Computed values

Calculations on TiPtSi in No. 216 (+1% uniaxial strain along [001]) with CHGNet 0.3.0 (machine-learned potential) yield an E_strain of -0.018 meV per atom and an axial stress under uniaxial loading (tensile positive) of -0.044 GPa.
With PBEsol, we obtain for Ti3SiO8 in No. 10 (-3.6% biaxial strain in the (001) plane) an E_strain of 28.50 meV per atom and a mean biaxial stress (tension positive) of -13.03 GPa.